First-principles data

a V_N–F pair near the SiO2/GaN heterointerface on the polar faces (distance from interface 1 1.3 Å, within GaN, (0001) Ga-face in contact with SiO2) was studied in HSE06 (remark: one site in one model; the defect moves or rebonds away from this site; includes a wider rearrangement of the stack; a lower state of another sort isn't counted; its rebonding leaves an atom further out short of a bond; not checked against measurements), where its fluorine binding energy relative to the interstitial 4.9 Å inside GaN, with the Fermi level at the valence band maximum of GaN (positive if bound) equals 3.75 eV.